BiSbSeTe2 in C2/m, sheet, 1 layer by PET-OMat-S+D3(BJ) (machine-learned potential) => heat of formation -0.18 eV per atom
ZrMoSe2Te2 in Pm, monoclinic, two-dimensional crystal, 1L nanosheet by rev-vdW-DF2 => heat of formation -0.57 eV per atom